## GaTi4As [P4/mcc, no. 124]
r2SCAN meta-GGA results
remark: metallic, and in good metals electrons carry most of the heat
Pugh's ductility index (B/G): 1.46
P-wave velocity VP: 6.68 km/s
transverse acoustic velocity: 4.00 km/s
average sound speed v_avg: 4.42 km/s
T_Debye: 521 K
glass limit of κ_lat: 1.3 W/(m·K)

## YAuAl [P-6m2]
r2SCAN meta-GGA results
C_abs/V of a small sphere in water (400–700 nm): 24 μm²/μm³
C_abs/V of a small sphere in water (700–1350 nm): 6.9 μm²/μm³